DFT results

According to r²SCAN-D4//ωB97X-D3(BJ), the gas-phase dissociation TeHEt → TeH + C2H5 (remark: not checked against measurements) has a bond dissociation energy at 0 K of 1.93 eV.

According to r²SCAN-D4//ωB97X-D3(BJ), the unimolecular decomposition of RhCl(CO)(g) to Rh(CO)(g) and Cl(g) (remark: not checked against measurements; a ground state's spin is unsure) has a bond dissociation energy at 0 K of 3.53 eV.

At the CCSD(T)//ωB97X-D3(BJ) level, the unimolecular decomposition of TiCl(OH)(g) to Ti(OH)(g) and Cl(g) (remark: not checked against measurements; a ground state's spin is unsure) shows a bond dissociation energy at 0 K of 5.35 eV.

According to ωB97M-V//ωB97X-D3(BJ), the gas-phase dissociation Ru(C6H6)(chd) → Ru(chd) + C6H6 (chd: 1,3-cyclohexadiene) (remark: not checked against measurements) has a bond dissociation energy at 0 K of 3.03 eV.

At the B2GP-PLYP-D3(BJ)//ωB97X-D3(BJ) level, the gas-phase dissociation ZnF(acac) → ZnF + acac (acac: acetylacetonato) (remark: not checked against measurements) shows a bond dissociation energy at 0 K of 4.19 eV.

At the B2GP-PLYP-D3(BJ)//ωB97X-D3(BJ) level, the gas-phase dissociation CoCp → Co + Cp (remark: not checked against measurements) shows a bond dissociation energy at 0 K of 2.99 eV.

At the ωB97M-V//ωB97X-D3(BJ) level, the gas-phase dissociation SbH2(vinyl) → SbH2 + C2H3 (remark: not checked against measurements) shows a bond dissociation energy at 0 K of 2.72 eV.

According to ωB97M-V//ωB97X-D3(BJ), the gas-phase dissociation AsMe2(SMe) → AsMe(SMe) + CH3 (remark: not checked against measurements) has a bond dissociation energy at 0 K of 2.57 eV.

At the ωB97M-V//ωB97X-D3(BJ) level, the gas-phase dissociation ZrMeF → ZrF + CH3 (remark: not checked against measurements; a ground state's spin is unsure) shows a bond dissociation energy at 0 K of 2.89 eV.

According to r²SCAN-D4//ωB97X-D3(BJ), the unimolecular decomposition of C<sub>3</sub>F<sub>6</sub>(g) to CF<sub>2</sub>CFCF<sub>2</sub>(g) and F(g) (parent molecule: hexafluoropropene) (remark: not checked against measurements) has a bond dissociation energy at 0 K of 4.81 eV.

According to B2GP-PLYP-D3(BJ)//ωB97X-D3(BJ), the gas-phase dissociation EtCHO → CH3CHCHO + H (parent molecule: propanal) (remark: not checked against measurements) has a bond dissociation energy at 0 K of 3.76 eV.

According to r²SCAN-D4//ωB97X-D3(BJ), the gas-phase dissociation SnMe2(tBu) → SnMe2 + tBu (remark: not checked against measurements) has a bond dissociation energy at 0 K of 1.17 eV.

At the PBE0-D3(BJ)//ωB97X-D3(BJ) level, the gas-phase dissociation NbCl4(NCO) → NbCl3(NCO) + Cl (remark: not checked against measurements) shows a bond dissociation energy at 0 K of 3.00 eV.

According to PBE0-D3(BJ)//ωB97X-D3(BJ), the gas-phase dissociation Ru(CO)(CNMe) → Ru(CO) + CNMe (CNMe: methyl isocyanide) (remark: not checked against measurements; a ground state's spin is unsure) has a bond dissociation energy at 0 K of 1.85 eV.

According to ωB97M-V//ωB97X-D3(BJ), the unimolecular decomposition of TaH<sub>2</sub>F<sub>3</sub>(g) to TaH<sub>2</sub>F<sub>2</sub>(g) and F(g) (remark: not checked against measurements) has a bond dissociation energy at 0 K of 5.72 eV.

At the PBE0-D3(BJ)//ωB97X-D3(BJ) level, the unimolecular decomposition of CF<sub>2</sub>Cl(g) to CFCl(g) and F(g) (remark: not checked against measurements) shows a bond dissociation energy at 0 K of 4.17 eV.

According to r²SCAN-D4//ωB97X-D3(BJ), the gas-phase dissociation Si(NMe2)3(OH) → Si(NMe2)2(OH) + NMe2 (remark: not checked against measurements) has a bond dissociation energy at 0 K of 3.87 eV.

At the ωB97M-V//ωB97X-D3(BJ) level, the gas-phase dissociation Si(nPr)(OMe)3 → Si(OMe)3 + nPr (remark: not checked against measurements) shows a bond dissociation energy at 0 K of 4.07 eV.

According to CCSD(T)//ωB97X-D3(BJ), the gas-phase dissociation Si(vinyl)4 → Si(vinyl)3 + C2H3 (remark: not checked against measurements) has a bond dissociation energy at 0 K of 4.13 eV.

According to PBE0-D3(BJ)//ωB97X-D3(BJ), the unimolecular decomposition of TeF<sub>2</sub>(g) to TeF(g) and F(g) (remark: not checked against measurements) has a bond dissociation energy at 0 K of 3.54 eV.

At the r²SCAN-D4//ωB97X-D3(BJ) level, the gas-phase dissociation SiH3(CH2tBu) → SiH3 + CH2tBu (remark: not checked against measurements) shows a bond dissociation energy at 0 K of 3.28 eV.

At the ωB97M-V//ωB97X-D3(BJ) level, the gas-phase dissociation c-C6H12 → C6H11 (SMILES [CH]1CCCCC1) + H (parent molecule: cyclohexane) (remark: not checked against measurements) shows a bond dissociation energy at 0 K of 4.17 eV.

At the r²SCAN-D4//ωB97X-D3(BJ) level, cleavage of the CF<sub>3</sub>CH<sub>2</sub>–CH<sub>3</sub> bond in gas-phase CF<sub>3</sub>CH<sub>2</sub>CH<sub>3</sub> (parent molecule: 1,1,1-trifluoropropane) (remark: not checked against measurements) shows a bond dissociation energy at 0 K of 3.60 eV.

According to CCSD(T)//ωB97X-D3(BJ), the gas-phase dissociation AlCl(NMe2) → Al(NMe2) + Cl (remark: not checked against measurements) has a bond dissociation energy at 0 K of 3.29 eV.

According to B2GP-PLYP-D3(BJ)//ωB97X-D3(BJ), the gas-phase dissociation GaMe(CF3) → GaMe + CF3 (remark: not checked against measurements) has a bond dissociation energy at 0 K of 1.41 eV.

According to PBE0-D3(BJ)//ωB97X-D3(BJ), the gas-phase dissociation FeH2(CO)4 → FeH(CO)4 + H (remark: not checked against measurements) has a bond dissociation energy at 0 K of 2.61 eV.

At the CCSD(T)//ωB97X-D3(BJ) level, the unimolecular decomposition of NbO<sub>2</sub>(g) to NbO(g) and O(g) (remark: not checked against measurements; some of this molecule's thresholds have a large triples correction) shows a bond dissociation energy at 0 K of 6.65 eV.

At the ωB97M-V//ωB97X-D3(BJ) level, the gas-phase dissociation InHMeCl → InMeCl + H (remark: not checked against measurements) shows a bond dissociation energy at 0 K of 2.93 eV.

According to PBE0-D3(BJ)//ωB97X-D3(BJ), the gas-phase dissociation SeMe(iPr) → SeMe + iPr (remark: not checked against measurements) has a bond dissociation energy at 0 K of 2.42 eV.

According to B2GP-PLYP-D3(BJ)//ωB97X-D3(BJ), the gas-phase dissociation AlMeBr → AlMe + Br (remark: not checked against measurements) has a bond dissociation energy at 0 K of 2.96 eV.

According to B2GP-PLYP-D3(BJ)//ωB97X-D3(BJ), the unimolecular decomposition of CFCl<sub>2</sub>Br(g) to CFClBr(g) and Cl(g) (remark: not checked against measurements) has a bond dissociation energy at 0 K of 3.08 eV.

At the B2GP-PLYP-D3(BJ)//ωB97X-D3(BJ) level, the gas-phase dissociation MgMe → Mg + CH3 (remark: not checked against measurements) shows a bond dissociation energy at 0 K of 1.03 eV.